ordered Mg₀.₅Hg₀.₅Te (space group Pmn2₁) (-0.75% uniaxial strain along [010]) was studied in PBEsol+D3, where its hole mass (harmonic mean over directions) equals 0.443 m_e.
Fe2P2O7 (space group C2/m) was studied in DFT (PBEsol) (remark: doubtful: the gap is so narrow that the bands may be inverted), where its mean electron effective mass equals 8.85 electron masses.
Mg₆BiSbN (space group F-43m) (+3% biaxial strain in the (001) plane) was studied in SG4, where its volume equals 20 Å³ per atom.
Within HISS, CaY₂Au₂AgIn₃ (space group Cm) is found to have a calculated band gap of 0.0 eV.